First-principles data

| Crystal | Symmetry | System | Theory | Calculated VBM–CBM gap [eV] |
|---|---|---|---|---|
| NiAg2Al4(100) surface | I4mm, No. 107 | 5.7 Å thick film | HSEsol | 0.00 |